DFT results

HSE06 run on interstitial H near the interface of orthorhombic HfO2(100) on amorphous SiO2, 4.0 Å into the orthorhombic HfO2 from interface 2, bonded to 1 O at charge +1, bonded to 3 Hf at charge -2 (remark: one site in one model; this method missed its lab check) finished: Et − EV (+1/-1, o-HfO2) = 3.78 eV, trap depth ε(+1/-1) below the o-HfO2 CBM = 2.25 eV, (+1/-1) charge transition level above the VBM of amorphous SiO2 = 4.19 eV, energy from the +1/-1 transition level up to the amorphous SiO2 CBM = 3.29 eV